initially bare rutile TiO2(110), after replacing 1.7 O per nm² by S, 1.15 nm² cell by r²SCAN+rVV10 (remark: from a provisional projection; sensitive to the slab's thickness) -> mean ICOHP per S–Ti bond, added S with 3 Ti neighbours -3.17 eV, average S–Ti ICOBI of added S atoms coordinated to 3 Ti 0.67